Computed values

r2SCAN+rVV10 gives RaGa2Po4 in I422, No. 97 a ⟨q_Bader⟩(Ra) of 1.43 e, a ⟨q_Bader⟩(Ga) of 0.53 e and a ⟨q_Bader⟩(Po) of -0.62 e.

DFT (r2SCAN) predicts that YNiBC in P4/nmm, No. 129 has a N_4d(EF) of Y in states/(eV·Y atom) of 0.20, a N_3d(EF) of Ni in states/(eV·Ni atom) of 0.21, a N_2p(EF) of B in states/(eV·B atom) of 0.10 and a N_2p(EF) of C in states/(eV·C atom) of 0.082.

r2SCAN shifted to the HSE06 gap predicts that K3VO3Se in P21/m, No. 11 has a zero-frequency electronic refractive index of 1.84, a high-frequency dielectric constant of 3.37, a n at 589 nm of 1.90, an optical birefringence (λ → ∞) of 0.110, a Δn(589 nm) of 0.161 and a Vd of 18.

r2SCAN shifted to the HSE06 gap predicts that BaScPuO6 in P-31c has a zero-frequency electronic refractive index of 2.07, a high-frequency dielectric constant of 4.28, a n at 589 nm of 2.16, an optical birefringence (λ → ∞) of 0.144, a Δn(589 nm) of 0.170 and a Vd of 14.

r2SCAN+rVV10 predicts that Rb3Ce2InSe6 in C2/m, No. 12 has a Vzz at the In nucleus of 0.25 ×10²¹ V/m², an EFG asymmetry parameter η at the In site of 0.71, an absolute value of the nuclear quadrupole coupling constant of indium of 4.66 MHz and a highest-frequency In NQR line of 0.743 MHz.

DFT (r2SCAN) gives Cu12Al3Ge in P4/mmm, No. 123 a compression modulus of 150 GPa.

r2SCAN+U predicts that SrAlPuO6 in P-31c, No. 163 has a Vzz at the Sr nucleus of -5.62 ×10²¹ V/m², an EFG asymmetry parameter η at the Sr site of 0.00, an absolute value of the nuclear quadrupole coupling constant of strontium of 41.5 MHz, a highest-frequency Sr NQR line of 6.91 MHz, a Vzz at the Al nucleus of -0.173 ×10²¹ V/m² and an EFG asymmetry parameter η at the Al site of 0.00.

r2SCAN+rVV10 shifted to the HSE06 gap gives C4H7O3N in Pc a principal refractive index at 589 nm (21° from a) of 1.51, an index of refraction for b-polarized light (589 nm) of 1.54 and a refractive index at 589 nm at 22° to the c axis of 1.65.

DFT (r2SCAN) predicts that Sc6RuIr5 in Cmmm, No. 65 has an elastic constant C11 of 294 GPa, an elastic constant C12 of 121 GPa, an elastic constant C13 of 116 GPa, an elastic constant C22 of 294 GPa, an elastic constant C23 of 116 GPa and an elastic constant C33 of 299 GPa.

DFT (r2SCAN) predicts that Hf2ZrTiN in P4/mmm, No. 123 has an ε2 at 0.5 eV excluding the intraband (Drude) term of 55, an ε2 at 0.75 eV excluding the intraband (Drude) term of 55, an ε2 at 1 eV excluding the intraband (Drude) term of 34, an ε2 at 1.25 eV excluding the intraband (Drude) term of 31, an ε2 at 1.5 eV excluding the intraband (Drude) term of 24 and an ε2 at 2 eV excluding the intraband (Drude) term of 15.

DFT (r2SCAN) gives La3Au2Zn9 in Immm, No. 71 a ρλ along the worst axis of 25.7 ×10⁻¹⁶ Ω m².

r2SCAN shifted to the HSE06 gap gives UON in Pnma a theoretical optical absorption onset relative to Eg of 0.22 eV, a lowest photon energy with direct absorption coefficient α_dir ≥ 10 μm⁻¹ of 2.50 eV, an α at 589 nm (direct transitions only) of 0.00 per μm and an ideal solar cell efficiency η (thickness L = 0.5 μm, direct absorption) of 13.6 %.

DFT (r2SCAN) predicts that In7Sn5 in Pmm2 has a ρλ along the worst axis of 11.4 ×10⁻¹⁶ Ω m².

DFT (r2SCAN) predicts that Ba2SrNb5O15 in P4/mbm, No. 127 has an avg. Bader vol. (Ba) of 23.5 Å3, an avg. Bader vol. (Sr) of 15.5 Å3, an avg. Bader vol. (Nb) of 9.1 Å3 and an avg. Bader vol. (O) of 13.8 Å3.

DFT (r2SCAN) gives BaAg2CrS4 in I-42m, No. 121 a ⟨q_Bader⟩(Ag) of 0.43 e, a ⟨q_Bader⟩(Ba) of 1.53 e, a ⟨q_Bader⟩(Cr) of 1.39 e and a ⟨q_Bader⟩(S) of -0.94 e.

DFT (r2SCAN) gives NdMgCu4 in F-43m, No. 216 an avg. Bader vol. (Nd) of 19.5 Å3, an avg. Bader vol. (Mg) of 6.7 Å3 and an avg. Bader vol. (Cu) of 17.4 Å3.

r2SCAN+rVV10 predicts that Ca11InSb9 in Iba2, No. 45 has a bulk modulus divided by modulus of rigidity of 1.55, a longitudinal acoustic velocity of 4.16 km s⁻¹, a shear sound velocity of 2.45 km s⁻¹, an average sound velocity of 2.71 km s⁻¹, a Debye temperature of 261 K and a κL,min of 0.53 W/mK.

DFT (r2SCAN) gives Sc2TiRu3 in P4/mmm, No. 123 a DOS at EF of 0.58 per eV per atom.

hybrid DFT (HSE06) predicts that Ta2P5 in Pnma, No. 62 has a theoretical band gap of 0.0 eV.

r2SCAN+rVV10 predicts that Ca3In5Br12 in P-62m, No. 189 has an ε′(633 nm) of 4.7 and an imaginary part of the dielectric function at 633 nm of 0.25.

DFT (r2SCAN) predicts that TiNb3V8 in P3m1, No. 156 has a compression modulus of 186 GPa.

DFT (r2SCAN) gives SrAgAsO4 in Cmcm, No. 63 an enthalpy of formation of -1.8 eV/atom.

DFT (r2SCAN) predicts that Rh2RuIrSe8 in P2/m has a per-atom electron population of the occupied Rh(4d) states of 8.1, an EF-referenced center of mass of the occupied Rh 4d partial DOS of -3.40 eV, a per-atom electron population of the occupied Ru(4d) states of 7.1, an EF-referenced center of mass of the occupied Ru 4d partial DOS of -2.96 eV, a per-atom electron population of the occupied Ir(5d) states of 7.7 and an EF-referenced center of mass of the occupied Ir 5d partial DOS of -3.84 eV.

DFT (r2SCAN) gives ordered NiGe0.25Si0.75 in Pm, No. 6 a small-sphere absorption in water over the 400–700 nm range of 14 μm²/μm³ and a small-sphere absorption in water over the 700–1350 nm range of 7.0 μm²/μm³.

r2SCAN+rVV10 shifted to the HSE06 gap predicts that CsBe2NpCl8 in R-3, No. 148 has a lowest photon energy with direct absorption coefficient α_dir ≥ 1 μm⁻¹ of 5.16 eV, a theoretical optical absorption onset relative to Eg of 1.28 eV, a lowest photon energy with direct absorption coefficient α_dir ≥ 10 μm⁻¹ of 5.30 eV, an α at 589 nm (direct transitions only) of 0.00 per μm and an ideal solar cell efficiency η (thickness L = 0.5 μm, direct absorption) of 0.0 %.

DFT (r2SCAN) predicts that Ca2AgN in R3m, No. 160 has a volume of 21 Å³/atom.

DFT (r2SCAN) gives Sc2ZrRh in P4/mmm, No. 123 a DOS at EF of 0.85 per eV per atom.

DFT (r2SCAN) predicts that Ba2Pd in Pnnm has a volume of 45 Å³/atom.

DFT (r2SCAN) predicts that TiCrMnAl in F-43m, No. 216 has a color coordinate L* of 78, an a* of 1, a yellowness (b*) of 3 and a CIELAB chroma C* of 3.

DFT (r2SCAN) gives K2Na2OsO6 in C2/m, No. 12 an enthalpy of formation of -1.5 eV/atom.

r2SCAN+rVV10 predicts that Cs2TlAcCl6 in P21/c has a per-atom electron population of the occupied Ac(5f) states of 0.4, a centroid of the occupied Ac 5f PDOS (E_VBM = 0) of -1.42 eV, a per-atom electron population of the occupied Cl(3p) states of 5.5 and a centroid of the occupied Cl 3p PDOS (E_VBM = 0) of -1.57 eV.

DFT (r2SCAN) predicts that Ti6InSb in Pm-3, No. 200 has a color coordinate L* of 79, an a* of -1, a yellowness (b*) of 3 and a CIELAB chroma C* of 3.